Simulation summary

Task: estimate the transition-state theory on r²SCAN+rVV10 (no better than guessing on published processes) result for the initial uptake of (2,4-dimethylpentadienyl)(ethylcyclopentadienyl)ruthenium after the inhibitor butanal (100 Pa; a full layer wherever it stays) on TiN(100) (bare) versus OH-terminated a-SiO2 at 4.1 per nm² (at 10 Pa precursor) (remark: this method missed its lab check on sticking probabilities; first steps on ideal surfaces, not a film's selectivity; one patch of a glass that a learned potential made; the limits are for a further step that takes 1 s or no time; the slab has a lower form; this approach missed its lab check on selectivity; uptake on SiO2 is rough; uptake on TiN(100) may be too low).
Answer: lower limit of log10(uptake rate on TiN(100) / uptake rate on SiO2) at 150 °C -72.9 and upper limit of the base-10 logarithm of the uptake rate on TiN(100) relative to SiO2 at 150 °C -65.1